According to HSE, CaLa₂Mg(110) surface (P4/mmm, #123) (14.1 Å film) (remark: doubtful: it includes the strain energy of another functional's geometry) has a surface energy of 0.69 J/m².
According to GGA-PBEsol, F₆NiSr(11-20) surface (R-3m, #166) (10.7 Å film) has a surface energy of 0.19 J/m².
According to GGA-PBEsol, FeNiPdPt(100) surface (I-4m2, #119) (3.8 Å film) has a surface energy of 2.24 J/m².
According to rVV10, GeInNi(110) surface (F-43m, #216) (10.4 Å film) (remark: doubtful: it includes the strain energy of another functional's geometry) has a surface energy of 0.92 J/m².
At the PET-OMAD-S (machine-learned potential) level, Au₃Pd₄Sn₂(100) surface (C2/m, #12) (8.4 Å film) shows a surface energy of 1.25 J/m².
According to GGA-PBEsol, the (010) surface of V5Ni (Cmmm) (12.0 Å film) has a surface energy of 3.19 J/m².
At the vdW-DF2 level, Fe₄MoV₅(110) surface (P4/mmm, #123) (6.2 Å film) (remark: doubtful: it includes the strain energy of another functional's geometry) shows a surface energy of 2.10 J/m².
At the r2SCAN+D3(BJ)-ATM level, GeNSr₂Zn(010) surface (P2₁/m, #11) (3.8 Å film) shows a surface energy of 0.78 J/m².
At the SevenNet-0 (machine-learned potential) level, AlCoCu₃(110) surface (I4mm, #107) (3.8 Å film) shows a surface energy of 1.56 J/m².
At the HSE level, O₄RhTa(001) surface (P2/c, #13) (10.2 Å film) shows a surface energy of 1.70 J/m².
At the r2SCAN+SOC level, the (001) surface of Au5Ag6Ga (Immm) (11.9 Å film) (remark: doubtful: it includes the strain energy of another functional's geometry) shows a surface energy of 1.04 J/m².
At the r2SCAN+SOC level, ordered SnAs₀.₈P₀.₂(110) surface (I4/mmm, #139) (11.3 Å film) (remark: doubtful: it includes the strain energy of another functional's geometry) shows a surface energy of 0.36 J/m².
At the SevenNet-l3i5+D3(BJ) (machine-learned potential) level, Ca₃N₂(10-11) surface (P-3m1, #164) (17.8 Å film) shows a surface energy of 0.86 J/m².
According to r2SCAN+D3(BJ)-ATM+SOC, H₂Rb₂Te(010) surface (C2/c, #15) (5.9 Å film) (remark: doubtful: it includes the strain energy of another functional's geometry) has a surface energy of 0.23 J/m².
At the PET-OMat-S (machine-learned potential) level, Cu₆La₂P₃(10-10) surface (P-62m, #189) (6.2 Å film) shows a surface energy of 0.96 J/m².
At the optB88-vdW level, the (110) surface of IrPdCuGa (F-43m) (10.6 Å film) (remark: doubtful: it includes the strain energy of another functional's geometry) shows a surface energy of 1.69 J/m².
At the HSE level, PtTe₄Y₅(110) surface (I4/mmm, #139) (6.0 Å film) (remark: doubtful: it includes the strain energy of another functional's geometry) shows a surface energy of 0.46 J/m².
At the DFT-LDA level, CoO₆Sr₂W(100) surface (I4/m, #87) (11.0 Å film) (remark: not the ground state; doubtful: it includes the strain energy of another functional's geometry) shows a surface energy of 1.58 J/m².
At the WC level, Ag₂Al₂Ba(100) surface (P4/nmm, #129) (4.6 Å film) (remark: doubtful: it includes the strain energy of another functional's geometry) shows a surface energy of 0.91 J/m².
According to DFT-LDA, CoMn₂V(110) surface (Fm-3m, #225) (4.0 Å film) (remark: doubtful: it includes the strain energy of another functional's geometry) has a surface energy of 3.24 J/m².
According to r²SCAN, F₆LiP(001) surface (Fm-3m, #225) (14.6 Å film) has a surface energy of 0.13 J/m².
According to r²SCAN, the (110) surface of MgCd2Se3 (C2/m) (11.2 Å film) has a surface energy of 0.48 J/m².
At the r²SCAN level, In₃Sn(100) surface (I4/mmm, #139) (4.7 Å film) shows a surface energy of 0.44 J/m².
At the HSE level, Ca₃Ir₄Sn₄(001) surface (I-43m, #217) (8.0 Å film) (remark: doubtful: it includes the strain energy of another functional's geometry) shows a surface energy of 1.41 J/m².
At the SG4 level, the (110) surface of Ag2BiSbSe4 (Imma) (8.6 Å film) (remark: doubtful: it includes the strain energy of another functional's geometry) shows a surface energy of 0.29 J/m².
At the HSE level, Ag₄Sr(100) surface (I4/mmm, #139) (4.3 Å film) (remark: doubtful: it includes the strain energy of another functional's geometry) shows a surface energy of 0.62 J/m².
According to GGA-PBEsol, the (010) surface of Pd2B (Pnnm) (12.7 Å film) has a surface energy of 1.86 J/m².
At the HSE level, MgSe₄Te₂Zn₅(10-10) surface (P31m, #157) (12.4 Å film) shows a surface energy of 0.25 J/m².
According to r2SCAN+SOC, AuIn₂Pd(10-10) surface (P-3m1, #164) (3.6 Å film) (remark: doubtful: it includes the strain energy of another functional's geometry) has a surface energy of 0.81 J/m².
According to GGA-PBEsol, CoFe₄Mn(11-20) surface (P3m1, #156) (6.1 Å film) (remark: doubtful) has a surface energy of 3.37 J/m².
According to GGA-PBEsol, the (100) surface of V5W2Cr (I4/mmm) (8.5 Å film) has a surface energy of 3.00 J/m².
According to GGA-PBEsol, In₃LaY₂(110) surface (P4/mmm, #123) (10.6 Å film) has a surface energy of 0.98 J/m².